{"formula": "ordered In0.5Ga0.5Sb", "sg": "#21", "case": "substitutional tin impurity at the indium site (Sn_In) (site 2 of 2), 1 out of 9", "xc": "SOGGA", "remark": "doubtful: the cells may differ in a second way, such as a distortion that only some of them made, so their differences needn't come from the stated change", "DOS within ~0.4 eV of EF [states/eV per atom]": 0.444}
{"formula": "Al2As2Sr", "sg": "#166", "case": "substitutional germanium impurity at the aluminum site (Ge_Al), 1 out of 14", "xc": "DFT (r2SCAN)", "lattice parameter a [Å]": 4.065, "unit-cell parameter c [Å]": 26.09, "average distance from the impurity site to the 4 nearest atoms [Å]": 2.606, "relative variation of the volume per atom [%]": 0.382}
{"formula": "AgB2BaS6Sr", "sg": "#8", "xc": "r2SCAN+D3(BJ)", "formation enthalpy [eV per atom]": -1.23}
{"formula": "HfZr3", "sg": "Pmm2", "case": "neutral Zr-on-Hf antisite, 32-atom cell", "xc": "r2SCAN+SOC", "DOS within ~0.4 eV of EF [states/eV per atom]": 0.980}